Calculated properties

Crystal & Symmetry & System & Method & Calculated widest gap near the Fermi level [eV] & Calculated gap between filled and empty levels [eV] \\
\hline
Na2Si2Se5 & Cmcm & neutral Si vacancy (site 2 of 2), 36-atom cell & HSE & 1.103 & 1.103 \\